With HSE06, we obtain for cubic BiHgSrNa in F$\bar{4}$3m (-3% equibiaxial strain in (001)) a mass density of 7.254 g cm⁻³, a mean nearest-neighbour distance of 3.383 angstrom, a minimum first-shell coordination distance d$_{min}$ of Hg of 3.383 angstrom, a longest center-to-vertex distance in the Hg coordination polyhedron of 3.383 angstrom and a strain component in the direction normal to (001) of 1.751 %. Calculations on Pd6CoIn2 in C2/m with PBEsol yield a mass density of 11.18 g cm⁻³, a mean nearest-neighbour distance of 2.662 angstrom, a cell parameter a of 7.396 angstrom, a b of 4.603 angstrom, a c of 8.143 angstrom and a ∠(a, c) of the conventional cell of 96.76 deg. Calculations on cubic PbAu$_7$ in Fm$\bar{3}$m with r2SCAN yield a mass density of 17.55 g cm⁻³, a mean nearest-neighbour distance of 2.982 angstrom, a cell parameter a of 8.436 angstrom and an avg. NN distance at the Au site (12 neighbors) of 2.982 angstrom. With HSE06, we obtain for tetragonal HfAc$_2$N$_2$O$_2$ in I4/mmm a mass density of 10.06 g cm⁻³, a mean nearest-neighbour distance of 2.232 angstrom, a cell parameter a of 4.239 angstrom, a c of 12.72 angstrom and an average O-site bond length (first coordination sphere) of 2.178 angstrom.